SOGGA predicts that triclinic Ra2Ba4As3I3 (P-1) has an energy of mixing from Ra2AsI and Ba2AsI in the R-3m structure of 2.797 meV/atom.